Calculated properties

Crystal; Case; Functional; Remark; Result
reaction Rh(Me-amd)(CO)2* → Rh(Me-amd)(CO)* + CO* on Rh(111) precovered with 23.5 B per nm²; 1.57 nm² cell, Me-amd: N,N'-dimethylacetamidinate; harmonic transition-state theory on optB88-vdW//rev-vdW-DF2; "the same calculation in rev-vdW-DF2 missed its lab check on clean surfaces' barriers; the surface itself rearranges; an adsorbed state may be short-lived; the layer has a lower arrangement that the search missed; the search may have missed a lower arrangement of the layer; may be too fast, as any rise to the separated fragments isn't counted"; "lg(k_fwd/s⁻¹) at 200 °C 1.5; lg(k_fwd/s⁻¹) at 300 °C 4.1; lg(k_fwd/s⁻¹) at 400 °C 6.0"
the reaction CF3C(O)2CC(CF3)O* → CF3C(O)CC(CF3)O* + O* on Ir(100); -; harmonic transition-state theory on r²SCAN+rVV10//rev-vdW-DF2; the same calculation in rev-vdW-DF2 missed its lab check on barriers; "lg(k_fwd/s⁻¹) at 200 °C 10.3; lg(k_fwd/s⁻¹) at 300 °C 10.9; lg(k_fwd/s⁻¹) at 400 °C 11.3; log₁₀(k_−1/s⁻¹), reverse step, per site with θ = 1 for each reacting adsorbate, T = 300 °C 4.3"